First-principles data

Calculations on Mn4AuGaC2 in P-6m2, #187 with r2SCAN yield a nearest neighbours (Mn–C) of 1.99 Å, a nearest neighbours (Mn–Ga) of 2.66 Å and a nearest neighbours (Mn–Au) of 2.79 Å.
With r2SCAN+rVV10 shifted to the HSE06 gap, we obtain for ZnInGaTe3S in P1, #1 a computed onset above band gap of 0.13 eV, an onset of direct absorption at 10 per μm of 2.67 eV, a direct absorption at 589 nm of 1.8 per μm and an efficiency of an ideal solar cell 0.5 μm thick by direct absorption of 20.7 %.
Calculations on Tl2(IO3)3 in P-1, #2 with r2SCAN shifted to the HSE06 gap yield an onset of direct absorption at 1 per μm of 3.20 eV, a computed onset above band gap of 0.24 eV, an onset of direct absorption at 10 per μm of 4.04 eV, a direct absorption at 589 nm of 0.00 per μm and an efficiency of an ideal solar cell 0.5 μm thick by direct absorption of 2.6 %.
With r2SCAN, we obtain for Ce8CoGa3 in P63mc, #186 a volume of 25 Å³ per atom.
With r2SCAN+rVV10 shifted to the HSE06 gap, we obtain for Cs5SbS4F2 in Amm2 an onset of direct absorption at 1 per μm of 3.69 eV, a computed onset above band gap of 0.32 eV, an onset of direct absorption at 10 per μm of 4.08 eV, a direct absorption at 589 nm of 0.00 per μm and an efficiency of an ideal solar cell 0.5 μm thick by direct absorption of 0.7 %.
With r2SCAN, we obtain for BaScGe in P4/nmm an absorption of a small sphere in water (400 to 700 nm) of 13 μm²/μm³ and an absorption of a small sphere in water (700 to 1350 nm) of 5.5 μm²/μm³.
Calculations on Cu2Mg(PO4)2 in C2, #5 with r2SCAN yield an energy of formation of -2.0 eV per atom.
With r2SCAN, we obtain for KSmF4 in Pnma an electron mass (along b) of 0.66 m_e, an electron mass (along a) of 0.67 m_e and an electron mass (along c) of 1.1 m_e.
Calculations on In2ZrF6 in P-3m1 with r2SCAN+rVV10 yield a field gradient Vzz (In) of -9.34 ×10²¹ V/m², a field gradient's asymmetry (In) of 0.00, a quadrupole coupling size (In) of 174 MHz, a highest NQR line (In) of 29.1 MHz, a field gradient Vzz (Zr) of -1.42 ×10²¹ V/m² and a field gradient's asymmetry (Zr) of 0.00.
With r2SCAN shifted to the HSE06 gap, we obtain for Pb12Ta9O20F29 in I4/m a refractive index at long wavelengths of 1.93, an electronic permittivity of 3.73, a refractive index at 589 nm of 1.97, a birefringence at long wavelengths of 0.051, a birefringence at 589 nm of 0.059 and a Abbe number of 31.
With r2SCAN+U shifted to the HSE06 gap, we obtain for MgFeGaO4 in Imma, #74 a refractive index at 589 nm (along a) of 2.00, a refractive index at 589 nm (along b) of 1.95 and a refractive index at 589 nm (along c) of 1.98.
Calculations on Cs3UF6 in C2/m, #12 with r2SCAN+U yield an electron density of states mass of 0.32 m_e, an effective density of conduction states at 300 K of 4.6e+18 per cm³, a distance to the next conduction band of its spin of 1.59 eV, a distance to the conduction bottom of the other spin of 0.08 eV, a hole density of states mass of 40 m_e and an effective density of valence states at 300 K of 6.3e+21 per cm³.
Calculations on α-Sn2P2O7 with r2SCAN yield a gap slope with pressure of -207 meV/GPa, a computed gap slope with log volume of 4.56 eV, a computed least direct gap slope with log volume of 4.94 eV and a hydrostatic bulk modulus of 22.0 GPa.
With r2SCAN+U, we obtain for MgCrP2O7 in C2, #5 a net moment of 0.0 μB per atom.
Calculations on Y4GeBiTe2 in P2/m, #10 with r2SCAN+rVV10 yield a colour CIELAB (L*) of 67, a colour CIELAB (a*) of -1, a colour CIELAB (b*) of 6 and a colour CIELAB (C*) of 6.
Calculations on Hf2NiPdCu2Al2 in P-4m2, #115 with r2SCAN yield a mean Bader basin volume (Hf) of 13.3 Å³, a mean Bader basin volume (Ni) of 17.8 Å³, a mean Bader basin volume (Pd) of 22.1 Å³, a mean Bader basin volume (Cu) of 16.1 Å³ and a mean Bader basin volume (Al) of 10.1 Å³.
With r2SCAN, we obtain for LiLa3SnS7 in P63, #173 a bulk over shear modulus of 2.14, a longitudinal sound speed of 4.49 km/s, a transverse sound speed of 2.41 km/s, a mean sound speed of 2.69 km/s, a Debye temperature of 280 K and a minimum lattice thermal conductivity of 0.63 W/(m K).
With r2SCAN, we obtain for tetragonal V5Si3 a colour CIELAB (L*) of 78, a colour CIELAB (a*) of 0.00, a colour CIELAB (b*) of 3 and a colour CIELAB (C*) of 3.
With r2SCAN, we obtain for pyrite-type PtP2 in Pa-3, #205 a bulk over shear modulus of 1.44, a longitudinal sound speed of 6.37 km/s, a transverse sound speed of 3.82 km/s, a mean sound speed of 4.23 km/s, a Debye temperature of 504 K and a minimum lattice thermal conductivity of 1.2 W/(m K).
With r2SCAN, we obtain for La2FeNi3As4 in P-4m2, #115 a nearest neighbours (Ni–As) of 2.38 Å, a nearest neighbours (Fe–As) of 2.47 Å and a nearest neighbours (La–As) of 3.17 Å.
With r2SCAN, we obtain for ScZrRh in Cmcm, #63 a field gradient Vzz (Sc) of -0.92 ×10²¹ V/m², a field gradient's asymmetry (Sc) of 0.56, a quadrupole coupling size (Sc) of 4.88 MHz, a highest NQR line (Sc) of 1.01 MHz, a field gradient Vzz (Zr) of 10.3 ×10²¹ V/m² and a field gradient's asymmetry (Zr) of 0.19.
With r2SCAN, we obtain for MoRh2Al8 in Immm, #71 an elastic constant (C11) of 284 GPa, an elastic constant (C12) of 79.2 GPa, an elastic constant (C13) of 119 GPa, an elastic constant (C22) of 226 GPa, an elastic constant (C23) of 95.3 GPa and an elastic constant (C33) of 243 GPa.
Calculations on CsAcSnS3 in P21/m, #11 with r2SCAN+rVV10 yield a distance to the next valence band of 0.72 eV.
With r2SCAN, we obtain for Li2Nb2OsIrGa2 in P-4m2 a permittivity at 633 nm (ε1) of 14 and a permittivity at 633 nm (ε2) of 21.
Calculations on RbFe2Se3 in Cmcm, #63 with r2SCAN+rVV10 shifted to the HSE06 gap yield a refractive index at long wavelengths of 2.58, an electronic permittivity of 6.66, a refractive index at 589 nm of 3.15, a birefringence at long wavelengths of 0.348, a birefringence at 589 nm of 0.600 and an onset of direct absorption at 1 per μm of 2.20 eV.
With r2SCAN, we obtain for CmB4O8 in C2/c a nearest neighbours (B–O) of 1.43 Å and a nearest neighbours (Cm–O) of 2.35 Å.
With r2SCAN, we obtain for Sc2PtZn16 in R3m, #160 an interband ε2 (0.5 eV) of 143, an interband ε2 (0.75 eV) of 70, an interband ε2 (1 eV) of 42, an interband ε2 (1.25 eV) of 28, an interband ε2 (1.5 eV) of 21 and an interband ε2 (2 eV) of 20.
Calculations on Ag2Zn3 in C2/m, #12 with r2SCAN yield a shear modulus of 26.4 GPa, a Young's modulus of 72.9 GPa, a Poisson ratio of 0.38, a density of 8.99 g/cm³, a hydrostatic bulk modulus of 104 GPa and a universal anisotropy index of 13.
Calculations on C10H8N4I4 in P-1 with r2SCAN+rVV10 yield a mean Bader charge (C) of 0.29 e, a mean Bader charge (H) of 0.12 e, a mean Bader charge (N) of -0.89 e and a mean Bader charge (I) of -0.06 e.
Calculations on Nb2Ni3Al in P63/mmc, #194 with r2SCAN yield a reflectance (450 nm) of 58 %, a reflectance (550 nm) of 60 %, a reflectance (633 nm) of 61 % and a reflectance (650 nm) of 61 %.
With r2SCAN, we obtain for Pt3Sn2Ge2 in C2/m an absorption of a small sphere in water (400 to 700 nm) of 14 μm²/μm³ and an absorption of a small sphere in water (700 to 1350 nm) of 4.0 μm²/μm³.
Calculations on Fr3Co2Br8 in R-3m, #166 with HSE06 yield a computed band gap of 0.0 eV.